DFT results

When SrMgIn2Al (#119) is calculated with DFT-r2SCAN, the magnitude of the Mg quadrupole coupling constant is 5.14 MHz, the highest-frequency Mg NQR line is 1.54 MHz, the Vzz at the In nucleus is -2.00 ×10²¹ V/m², the In quadrupolar asymmetry parameter ηQ is 0.94, the magnitude of the In quadrupole coupling constant is 37.4 MHz and the highest-frequency In NQR line is 5.76 MHz.
When BaCoF5 (#19) is calculated with r2SCAN+U, the magnitude of the Co quadrupole coupling constant is 184 MHz and the highest-frequency Co NQR line is 39.4 MHz.
We ran DFT-r2SCAN on HfZrBiAs (P-6m2) and found that its magnitude of the Zr quadrupole coupling constant is 8.23 MHz, its highest-frequency Zr NQR line is 2.47 MHz, its Vzz at the As nucleus is 0.82 ×10²¹ V/m², its As quadrupolar asymmetry parameter ηQ is 0.00, its magnitude of the As quadrupole coupling constant is 6.15 MHz and its highest-frequency As NQR line is 3.07 MHz.
When Pd2Pt5Al (Pbam) is calculated with DFT-r2SCAN, the magnitude of the Al quadrupole coupling constant is 2.63 MHz and the highest-frequency Al NQR line is 0.784 MHz.
We ran r2SCAN+rVV10 on Sr6In2ON (#225) and found that its magnitude of the In quadrupole coupling constant is 25.3 MHz, its highest-frequency In NQR line is 4.22 MHz, its Vzz at the O nucleus is -0.161 ×10²¹ V/m², its O quadrupolar asymmetry parameter ηQ is 0.00, its magnitude of the O quadrupole coupling constant is 0.099 MHz and its highest-frequency O NQR line is 0.030 MHz.
When K2VBr4Cl2 (#12) is calculated with r2SCAN+U+rVV10, the magnitude of the V quadrupole coupling constant is 6.57 MHz, the highest-frequency V NQR line is 1.41 MHz, the Vzz at the Br nucleus is 23.9 ×10²¹ V/m², the Br quadrupolar asymmetry parameter ηQ is 0.12, the magnitude of the Br quadrupole coupling constant is 179 MHz and the highest-frequency Br NQR line is 89.5 MHz.
We ran r2SCAN+U on LiMnAlO4 (#74) and found that its magnitude of the Mn quadrupole coupling constant is 26.8 MHz, its highest-frequency Mn NQR line is 7.70 MHz, its Vzz at the Al nucleus is -1.20 ×10²¹ V/m², its Al quadrupolar asymmetry parameter ηQ is 0.95, its magnitude of the Al quadrupole coupling constant is 4.24 MHz and its highest-frequency Al NQR line is 1.13 MHz.
We ran r2SCAN+rVV10 on CH3NH3InI3 (#6) and found that its magnitude of the In quadrupole coupling constant is 48.0 MHz, its highest-frequency In NQR line is 7.99 MHz, its Vzz at the C nucleus is 4.50 ×10²¹ V/m² and its C quadrupolar asymmetry parameter ηQ is 0.01.
We ran r2SCAN+rVV10 on C18H12N2S2 (#5) and found that its magnitude of the S quadrupole coupling constant is 33.7 MHz and its highest-frequency S NQR line is 17.4 MHz.
We ran DFT-r2SCAN on Zr2NbSn (P4/mmm) and found that its magnitude of the Nb quadrupole coupling constant is 23.2 MHz, its highest-frequency Nb NQR line is 3.87 MHz, its Vzz at the Sn nucleus is 1.32 ×10²¹ V/m² and its Sn quadrupolar asymmetry parameter ηQ is 0.00.
When TaCo3B2 (#191) is calculated with DFT-r2SCAN, the magnitude of the Co quadrupole coupling constant is 2.68 MHz, the highest-frequency Co NQR line is 0.539 MHz, the Vzz at the B nucleus is -0.80 ×10²¹ V/m², the B quadrupolar asymmetry parameter ηQ is 0.00, the magnitude of the B quadrupole coupling constant is 0.785 MHz and the highest-frequency B NQR line is 0.393 MHz.
When C11H16BrN (#4) is calculated with r2SCAN+rVV10, the magnitude of the Br quadrupole coupling constant is 46.2 MHz and the highest-frequency Br NQR line is 23.3 MHz.